First-principles data

Sn2La4O(100) surface (#139), slab thickness = 9.6 Å by DFT-HSE06 → calculated band gap 0.00 eV
AgLaCaTe3 (#11) by DFT-HSE06 → calculated band gap 1.18 eV